{"compound": "alpha-quartz silicon dioxide", "space_group": "P3_221, trigonal", "system": "pair made of C replacing O and N replacing O, charge 0, spin 1/2, about C1 symmetry, nucleus: Si with 4 O at 1.61 Å, 4.4 Å from the atom with the most spin", "method": "hybrid DFT (HSE06)", "remark": "the isotropic part lacks core polarization", "smallest-magnitude principal value of the ²⁹Si hyperfine tensor [MHz]": -6.92, "²⁹Si principal hyperfine coupling constant (intermediate in magnitude) [MHz]": -6.96, "largest-magnitude principal value of the ²⁹Si hyperfine tensor [MHz]": -8.84}
{"compound": "elemental silicon", "system": "interstitial W atom, charge +1, spin 1/2, about C3v symmetry, nucleus: Si with 4 Si at 2.36 to 2.47 Å and 1 W at 2.73 Å, 2.73 Å from the atom with the most spin, mean of 3 alike", "method": "hybrid DFT (HSE06)", "remark": "sensitive to the k-mesh; the isotropic part lacks core polarization", "smallest-magnitude principal value of the ²⁹Si hyperfine tensor [MHz]": 0.17, "²⁹Si principal hyperfine coupling constant (intermediate in magnitude) [MHz]": -0.55, "largest-magnitude principal value of the ²⁹Si hyperfine tensor [MHz]": -31.1}